Ga4TeSe2S (P3m1), P3m1 ordering, 12% unlike pairs by PET-MAD-S 1.6 (machine-learned potential) (remark: doubtful: it includes the strain energy of another functional's geometry) => ΔE relative to the P3m1 ordered structure (25% unlike pairs) -0.554 meV/atom
Zn2SeS (P3m1), P3m1 ordering, 12% unlike pairs by Stillinger-Weber (force field) => ΔE relative to the P3m1 ordered structure (25% unlike pairs) -1.082 meV/atom
HfSSe (P3m1), P3m1 ordering, 50% unlike pairs by r²SCAN+D3(BJ) => ΔE relative to the P3m1 ordered structure (25% unlike pairs) -2.409 meV/atom
Zn2STe (P6_3mc), P3m1 ordering, 50% unlike pairs by PET-MAD-S 1.6 (machine-learned potential) => ΔE relative to the P3m1 ordered structure (25% unlike pairs) 6.778 meV/atom